First-principles data

Calculations on chalcopyrite manganese germanium diarsenide with PBE yield a volumetric mass density of 4.88 g/cm3, a formation energy ΔEcp relative to the most competing phases of 167 meV atom⁻¹ and a cohesive energy of the solid of 3.37 eV atom⁻¹.
Calculations on Al3BO6 (Pmn21, No. 31) with r2SCAN yield a volumetric mass density of 3.73 g/cm3 and a cohesive energy of the solid of 6.48 eV atom⁻¹.
With r²SCAN+rVV10, we obtain for CaMg2Mn6P6 (P-3m1, No. 164) a volumetric mass density of 3.73 g/cm3, a formation energy ΔEcp relative to the most competing phases of 19 meV atom⁻¹ and a cohesive energy of the solid of 3.95 eV atom⁻¹.
Calculations on GePtSr (P213, No. 198) with r2SCAN yield a volumetric mass density of 8.11 g/cm3, a cohesive energy of the solid of 4.78 eV atom⁻¹ and a total density of states (TDOS) at EF of 0.18 per eV per atom.
With PBE, we obtain for Bi2Hf2Zn (Immm, No. 71) a volumetric mass density of 11.53 g/cm3, a formation energy ΔEcp relative to the most competing phases of 128 meV atom⁻¹, a cohesive energy of the solid of 3.85 eV atom⁻¹ and a total density of states (TDOS) at EF of 0.40 per eV per atom.
Calculations on AgCrNaO4 (Cmcm, No. 63) with r²SCAN+rVV10 yield a volumetric mass density of 4.40 g/cm3, a formation energy ΔEcp relative to the most competing phases of 2 meV atom⁻¹ and a cohesive energy of the solid of 4.41 eV atom⁻¹.
Calculations on EuF6Ge (R-3m, No. 166) with r²SCAN+rVV10 yield a volumetric mass density of 5.75 g/cm3, a formation energy ΔEcp relative to the most competing phases of -9 meV atom⁻¹ and a cohesive energy of the solid of 4.80 eV atom⁻¹.
With r2SCAN, we obtain for Li2Ca (I4/mmm) a volumetric mass density of 1.05 g/cm3, a formation energy ΔEcp relative to the most competing phases of 31 meV atom⁻¹, a cohesive energy of the solid of 1.74 eV atom⁻¹ and a total density of states (TDOS) at EF of 0.69 per eV per atom.
Calculations on As4CoRu (C2/m, No. 12) with r2SCAN yield a volumetric mass density of 7.90 g/cm3, a formation energy ΔEcp relative to the most competing phases of 18 meV atom⁻¹, a cohesive energy of the solid of 4.10 eV atom⁻¹ and a total density of states (TDOS) at EF of 0.044 per eV per atom.
Calculations on Mn2O4Sr (Ama2, No. 40) with r²SCAN+rVV10 yield a volumetric mass density of 5.38 g/cm3, a formation energy ΔEcp relative to the most competing phases of 42 meV atom⁻¹ and a cohesive energy of the solid of 5.36 eV atom⁻¹.
Calculations on Pb2FeVO6 (P4mm) with r²SCAN+U yield a volumetric mass density of 7.75 g/cm3, a formation energy ΔEcp relative to the most competing phases of 102 meV atom⁻¹ and a total density of states (TDOS) at EF of 0.05 per eV per atom.
With PBE, we obtain for Y2MgMnO6 (P21/c) a volumetric mass density of 5.27 g/cm3, a formation energy ΔEcp relative to the most competing phases of -11 meV atom⁻¹ and a cohesive energy of the solid of 6.13 eV atom⁻¹.
With r2SCAN, we obtain for CsSn (P42/nmc, No. 137) (no spin) a volumetric mass density of 4.23 g/cm3 and a cohesive energy of the solid of 2.38 eV atom⁻¹.
With r²SCAN+U, we obtain for F6KMoV (P4/nmm, No. 129) a volumetric mass density of 3.53 g/cm3 and a formation energy ΔEcp relative to the most competing phases of 35 meV atom⁻¹.
With r2SCAN, we obtain for Al2Ca2Mg15 (R-3m, No. 166) a volumetric mass density of 1.81 g/cm3, a cohesive energy of the solid of 1.96 eV atom⁻¹ and a total density of states (TDOS) at EF of 0.35 per eV per atom.
Calculations on IrLaLiMgO6 (R3, No. 146) with r2SCAN yield a volumetric mass density of 6.58 g/cm3 and a cohesive energy of the solid of 5.31 eV atom⁻¹.
Calculations on LuNi (Pnma, No. 62) with r2SCAN yield a volumetric mass density of 10.53 g/cm3, a formation energy ΔEcp relative to the most competing phases of -48 meV atom⁻¹, a cohesive energy of the solid of 4.94 eV atom⁻¹ and a total density of states (TDOS) at EF of 0.58 per eV per atom.
With r2SCAN, we obtain for KGe (C2/c) a volumetric mass density of 2.85 g/cm3, a formation energy ΔEcp relative to the most competing phases of 6 meV atom⁻¹ and a cohesive energy of the solid of 2.65 eV atom⁻¹. Experimentally, KGe (cubic, P-43n) has a density of 2.85 g/cm³ (X-ray density).
With r2SCAN, we obtain for B11O10S7Si2 (P-3, No. 147) a volumetric mass density of 2.25 g/cm3, a formation energy ΔEcp relative to the most competing phases of 27 meV atom⁻¹ and a cohesive energy of the solid of 5.87 eV atom⁻¹.
Calculations on Mg2RuH4 (Cmcm) with r2SCAN yield a volumetric mass density of 3.66 g/cm3, a formation energy ΔEcp relative to the most competing phases of -35 meV atom⁻¹ and a cohesive energy of the solid of 3.12 eV atom⁻¹.
With r2SCAN, we obtain for Ga2Ni6Ta3 (R-3m, No. 166) (no spin) a volumetric mass density of 12.03 g/cm3, a cohesive energy of the solid of 5.51 eV atom⁻¹ and a total density of states (TDOS) at EF of 0.619 per eV per atom.
With r2SCAN, we obtain for ScMgAg (I4mm) a volumetric mass density of 4.76 g/cm3, a formation energy ΔEcp relative to the most competing phases of 34 meV atom⁻¹, a cohesive energy of the solid of 3.02 eV atom⁻¹ and a total density of states (TDOS) at EF of 0.68 per eV per atom.
Calculations on murdochite-type Mg6MnO8 with r²SCAN+U yield a volumetric mass density of 3.73 g/cm3 and a formation energy ΔEcp relative to the most competing phases of -13 meV atom⁻¹.
With r²SCAN+rVV10, we obtain for LiNdSe2 (R-3m, No. 166) a volumetric mass density of 5.22 g/cm3 and a formation energy ΔEcp relative to the most competing phases of 6 meV atom⁻¹.
Calculations on CaCuF6Rb2 (P4/mmm, No. 123) with r2SCAN yield a volumetric mass density of 4.15 g/cm3, a formation energy ΔEcp relative to the most competing phases of 29 meV atom⁻¹ and a cohesive energy of the solid of 4.30 eV atom⁻¹.
With r2SCAN, we obtain for LiCu3UO8 (P3m1) a volumetric mass density of 6.74 g/cm3, a formation energy ΔEcp relative to the most competing phases of 105 meV atom⁻¹, a cohesive energy of the solid of 4.73 eV atom⁻¹ and a total density of states (TDOS) at EF of 0.10 per eV per atom.
Calculations on sodium tetrafluoroaluminate (Cmcm, No. 63) with r2SCAN yield a volumetric mass density of 2.95 g/cm3, a formation energy ΔEcp relative to the most competing phases of 2 meV atom⁻¹ and a cohesive energy of the solid of 4.98 eV atom⁻¹.
Calculations on tolbachite (CuCl2) (C2/m) with r²SCAN+D4 yield a volumetric mass density of 3.44 g/cm3 and a formation energy ΔEcp relative to the most competing phases of -154 meV atom⁻¹. In the lab, CuCl2 (C2/m) shows a density of 3.4 g/cm³ (monoclinic, 298 K).
With r2SCAN, we obtain for ClO2SrTl (C2/m, No. 12) a volumetric mass density of 5.72 g/cm3, a formation energy ΔEcp relative to the most competing phases of 11 meV atom⁻¹ and a cohesive energy of the solid of 4.06 eV atom⁻¹.
With vdW-DF-cx, we obtain for Sm(OH)Se·H2O (Cm, No. 8) a volumetric mass density of 4.74 g/cm3 and a formation energy ΔEcp relative to the most competing phases of 51 meV atom⁻¹.
With r2SCAN, we obtain for Fe3O7Tl5 (P1, No. 1) a volumetric mass density of 7.22 g/cm3.
With r²SCAN+U, we obtain for Fe3NiO6 (Pc, No. 7) a volumetric mass density of 5.40 g/cm3.